[GGA-PBEsol] Na₂NbO₄Tl [I-42m, tetragonal]: lowest q = 0 optical phonon frequency ν_opt (minus sign if imaginary) = -37.66 1/cm, mean high-frequency relative permittivity = 3.903, n_∞ (orientational average) = 1.976, n_e − n_o = -0.013
[AM05] ordered Rb₀.₅Na₀.₅MgP [P4mm, tetragonal], neutral missing rubidium atom, vs. pure elements, 24 atoms/cell (remark: doubtful: it includes the strain energy of another functional's geometry): defect formation energy = 2.1 eV
[r²SCAN] Au₂CuIn(100) surface [I4/mmm, tetragonal], d_slab = 6.3 Å: DOS near E_F (about ±0.2 eV) = 0.311 states/eV per atom
[r²SCAN] AlCaSiZn₂(010) surface [Imm2, orthorhombic], d_slab = 12.3 Å (remark: doubtful): DOS near E_F (about ±0.2 eV) = 0.294 states/eV per atom
[LDA] ordered Sn₀.₂₅Ge₀.₇₅(11-20) surface [R-3, rhombohedral], d_slab = 10.3 Å (remark: doubtful: it includes the strain energy of another functional's geometry): E_surf = 0.8 J/m^2
[LDA] ordered WCr₂Ge₀.₅Si₀.₅ [P4/mmm, tetragonal]: DOS near E_F (about ±0.4 eV) = 1.082 states/eV per atom, spin polarization near the Fermi level = -8.47 %, largest on-site spin moment = 0.532 μ_B
[r²SCAN] La2Cr2CSi2 [I4/mmm], (100) surface, 6.0 Å film (remark: doubtful): work function = 3.1 eV
[r²SCAN] Zr2V3Ru [P63/mmc]: volume per atom = 16 A^3/atom
[HLE16] CuGdO₂ [R-3m, rhombohedral]: magnetic moment = 1.8 Bohr magnetons per atom
[vdW-DF2] PdPtAuZn [I4/mmm] (remark: doubtful: it includes the strain energy of another functional's geometry): ΔE_mix vs. P4/mmm Pd₂AuZn and P4/mmm Pt₂AuZn = -6.299 meV/atom
[r²SCAN] Nb₂Se(100) surface [C2/m, monoclinic], d_slab = 6.9 Å: work function = 3.8 eV
[r²SCAN] Ba2Na2SeSF2 [Imma]: CBM effective mass = 0.38 m₀
[r²SCAN] TiCu3S4 [I-42m]: a-axis length = 5.271 angstrom, unit-cell parameter c = 10.59 angstrom
[r²SCAN] Ti6N5 [C2/m], neutral N interstitial, 33-atom cell: DOS near E_F (about ±0.4 eV) = 0.415 states/eV per atom
[vdW-DF-cx] CaIrGaAl [C2/m], (001) surface, 21.3 Å film: work function = 3.7 eV
[r²SCAN+SOC] Au₃CuMg₄ [R-3m, rhombohedral], substitutional palladium impurity at the gold site (14-fold site), 1 in every 12 substituted: DOS near E_F (about ±0.4 eV) = 0.269 states/eV per atom
[GGA-PBEsol] Ag₃Ba₂MgZn₄ [C222, orthorhombic]: DOS near E_F (about ±0.4 eV) = 0.562 states/eV per atom
[r²SCAN] CoNb₂Ni₃(10-10) surface [P6₃/mmc, hexagonal], d_slab = 12.3 Å: magnetic moment = 0.6 Bohr magnetons per atom
[optB86b-vdW] BaCaSb(001) surface [P4/nmm, tetragonal], d_slab = 17.6 Å (remark: doubtful: it includes the strain energy of another functional's geometry): E_surf = 0.4 J/m^2
[HISS] beta-BH₄K(100) surface, d_slab = 7.0 Å: CBM depth below vacuum = 0.9 eV
[WC] CsF₃Na₂(010) surface [Immm, orthorhombic], d_slab = 6.9 Å: CBM depth below vacuum = 1.1 eV
[GGA-PBEsol] wolframite-type MoNiO₄, substitutional niobium impurity at the nickel site, 1 in every 4 substituted (remark: not the ground state): energy of substitution = -4.4 eV
[PET-MAD-S 1.6 (machine-learned potential)] LiRhSe₂(10-10) surface [P-3m1, trigonal], d_slab = 13.0 Å: E_surf = 0.8 J/m^2
[PET-OMAD-S (machine-learned potential)] ordered Pb₂SnMgTe₁.₅S₂.₅ [P1, triclinic]: G_VRH = 16.16 GPa, Young's modulus (Voigt–Reuss–Hill average) = 40.85 GPa, maximum zone-centre vibrational frequency of the computational cell = 276.1 1/cm, ΔE_mix vs. C2/m Pb₂SnMgTe₄ and C2/m Pb₂SnMgS₄ = 58.16 meV/atom, Poisson's ratio (Voigt–Reuss–Hill average) = 0.264, longitudinal sound velocity v_l (polycrystalline) = 2.806 km s⁻¹
[HISS] Ba₂HfSe₄(100) surface [I4/mmm, tetragonal], d_slab = 12.8 Å: calculated lowest direct bandgap = 1.962 eV
[GGA-PBEsol] ordered BeSn₀.₅Si₀.₅As₂ [I-4, tetragonal]: G_VRH = 48.64 GPa, Young's modulus (Voigt–Reuss–Hill average) = 119.6 GPa, C11 = 121.3 GPa, C12 = 51.29 GPa, C13 = 49.49 GPa, C33 = 120.3 GPa
[HSE] NaPb2O6I [P21/c], F substituting for O (site 3 of 3), 1 in 24: calculated maximum gap around the Fermi energy = 1.754 eV, calculated energy gap between occupied and unoccupied states = 1.754 eV, net magnetic moment of the simulation cell (spin only) = 1 μ_B, largest on-site spin moment = 0.188 μ_B
[optB88-vdW] H3Sn2PCO3Cl2 [P-1], Si substituting for P, 1 in 4 (remark: doubtful: it includes the strain energy of another functional's geometry): energy of substitution = 0.8 eV
[r²SCAN] O₆Sr₂TaY [P2₁/c, monoclinic]: ΔE_f = -3.5 eV per atom
[HISS] Al₆CuIr [P4/mmm, tetragonal]: DOS near E_F (about ±0.4 eV) = 0.322 states/eV per atom
[SG4] V5Ge [Cmmm], (100) surface, 4.1 Å film: work function = 4.5 eV
[r²SCAN] La2NiGa10 [I4/mmm], (101) surface, 4.2 Å film: work function = 4.0 eV